We ran ωB97M-V/SMD//B3LYP-D4 with 12 explicit outer waters on [RuF2(H2O)4]+ in water (octahedral structure, 2S + 1 = 2) and found that its total IAO charge on the outer water molecules is 0.50 e.
We ran ωB97M-V/SMD//B3LYP-D4 with 12 explicit outer waters on [Ru(CH5N)(H2O)5]³⁺ in aqueous solution (octahedral, doublet, ligand bound by 1 amine N; ligand, in any protonation state: methylamine) and found that its total IAO charge on the outer water molecules is 0.86 e.
We ran ωB97M-V/SMD//B3LYP-D4 with 12 explicit outer waters on aqueous [Ge(C6H4O2)(OH)3]⁻ (trigonal bipyramidal, singlet, ligand bound by 2 phenolic O; ligand, in any protonation state: catecholate) and found that its total IAO charge on the outer water molecules is -0.27 e.
When the aqueous [MoOF2(OH)2]⁻ ion (trigonal bipyramidal, doublet) is calculated with ωB97M-V/SMD//B3LYP-D4 with 12 explicit outer waters, the total IAO charge on the outer water molecules is -0.15 e.
We ran ωB97M-V/SMD//B3LYP-D4 with 12 explicit outer waters on aqueous [Co(C5H10NO2S)(H2O)3]⁺ (octahedral, quartet, ligand bound by 1 amine N, 1 carboxyl O and 1 thioether S; ligand, in any protonation state: L-methioninate) and found that its total IAO charge on the outer water molecules is 0.15 e.
When [Ni(CHO2)(H2O)5]+ in water (octahedral, triplet, ligand bound by 1 carboxyl O; ligand, in any protonation state: formate) is calculated with ωB97M-V/SMD//B3LYP-D4 with 12 explicit outer waters, the total IAO charge on the outer water molecules is 0.39 e.
When [Ir(NH3)6]³⁺ in aqueous solution (octahedral, S = 0) is calculated with ωB97M-V/SMD//B3LYP-D4 with 12 explicit outer waters, the total IAO charge on the outer water molecules is 0.39 e.
We ran ωB97M-V/SMD//B3LYP-D4 with 12 explicit outer waters on the aqueous [Cu(OH)3(H2O)]⁻ ion (square planar, doublet) and found that its total IAO charge on the outer water molecules is -0.46 e.
We ran ωB97M-V/SMD//B3LYP-D4 with 12 explicit outer waters on aqueous [Sn(NH3)2(OH)(H2O)]⁺ (seesaw, singlet) and found that its total IAO charge on the outer water molecules is 0.00 e.
We ran ωB97M-V/SMD//B3LYP-D4 with 12 explicit outer waters on aqueous [MoO3(C9H6NO)(H2O)]⁻ (octahedral, singlet, ligand bound by 1 phenolic O and 1 ring N; ligand, in any protonation state: 8-hydroxyquinolinate) and found that its total IAO charge on the outer water molecules is -0.27 e.
When aqueous [Zr(C5H7O2)(OH)(H2O)4]²⁺ (pentagonal bipyramidal, singlet, ligand bound by 2 carbonyl O; ligand, in any protonation state: acetylacetonate) is calculated with ωB97M-V/SMD//B3LYP-D4 with 12 explicit outer waters, the total IAO charge on the outer water molecules is 0.60 e.
We ran ωB97M-V/SMD//B3LYP-D4 with 12 explicit outer waters on aqueous [CuBr(H2O)4]⁺ (square pyramidal, doublet) and found that its total IAO charge on the outer water molecules is 0.41 e.
We ran ωB97M-V/SMD//B3LYP-D4 with 12 explicit outer waters on the water-solvated [Ta(NO2)(OH)4(H2O)] complex (octahedral, singlet, ligand bound by 1 O; ligand, in any protonation state: nitrite) and found that its total IAO charge on the outer water molecules is 0.26 e.
We ran ωB97M-V/SMD//B3LYP-D4 with 12 explicit outer waters on [Ru(NH2OH)(OH)(H2O)4]+ in water (octahedral, singlet, ligand bound by 1 amine N, protonated at O on N; ligand, in any protonation state: hydroxylamine) and found that its total IAO charge on the outer water molecules is 0.19 e.
We ran ωB97M-V/SMD//B3LYP-D4 with 12 explicit outer waters on aqueous [Ru(C6H6NO6)(H2O)2] (octahedral, doublet, ligand bound by 1 amine N and 3 carboxyl O; ligand, in any protonation state: nitrilotriacetate) and found that its total IAO charge on the outer water molecules is 0.06 e.
We ran ωB97M-V/SMD//B3LYP-D4 with 12 explicit outer waters on [Fe(C6H4NO2)(H2O)4]2+ (solvent: water) (octahedral, sextet, ligand bound by 1 carboxyl O and 1 ring N; ligand, in any protonation state: picolinate) and found that its total IAO charge on the outer water molecules is 0.64 e.
We ran ωB97M-V/SMD//B3LYP-D4 with 12 explicit outer waters on the aqueous [TeO(C2H4NO2)(OH)4]⁻ ion (octahedral, singlet, ligand bound by 1 amine N; ligand, in any protonation state: glycinate) and found that its total IAO charge on the outer water molecules is -0.30 e.
We ran ωB97M-V/SMD//B3LYP-D4 with 12 explicit outer waters on aqueous [Ru(H2PO4)2(H2O)4]⁺ (octahedral, doublet, ligand bound by 2 phosphoryl O, protonated at phosphoryl O ×4; ligand, in any protonation state: phosphate) and found that its total IAO charge on the outer water molecules is 0.63 e.
When [MoF6]²⁻ dissolved in water (octahedral, S = 1) is calculated with ωB97M-V/SMD//B3LYP-D4 with 12 explicit outer waters, the total IAO charge on the outer water molecules is -0.31 e.
We ran ωB97M-V/SMD//B3LYP-D4 with 12 explicit outer waters on aqueous [Sn(HO2)(OH)5]²⁻ (octahedral, singlet, ligand bound by 1 O, protonated at O; ligand, in any protonation state: peroxide) and found that its total IAO charge on the outer water molecules is -0.73 e.
We ran ωB97M-V/SMD//B3LYP-D4 with 12 explicit outer waters on the aqueous [NbOF(OH)3(H2O)]⁻ ion (octahedral, S = 0) and found that its total IAO charge on the outer water molecules is -0.21 e.
When [CrCl4(OH)(H2O)]²⁻ dissolved in water (spin-3/2 octahedral complex) is calculated with ωB97M-V/SMD//B3LYP-D4 with 12 explicit outer waters, the total IAO charge on the outer water molecules is -0.35 e.
When the aqueous [ZnF2(OH)(H2O)]⁻ ion (tetrahedral coordination, spin singlet) is calculated with ωB97M-V/SMD//B3LYP-D4 with 12 explicit outer waters, the total IAO charge on the outer water molecules is -0.28 e.
When the water-solvated [Hf(C2H2O3)(OH)2(H2O)3] complex (pentagonal bipyramidal, singlet, ligand bound by 1 alcohol O and 1 carboxyl O; ligand, in any protonation state: glycolate) is calculated with ωB97M-V/SMD//B3LYP-D4 with 12 explicit outer waters, the total IAO charge on the outer water molecules is -0.06 e.